Simulation summary

LaIr2Sn2 (space group P4/nmm, #129)
functional: DFT-r2SCAN
average volume per atom: 21.9 A^3/atom

ZrTaC2 (space group P6_3/mmc, #194)
functional: DFT-r2SCAN
formation enthalpy: -0.81 eV/atom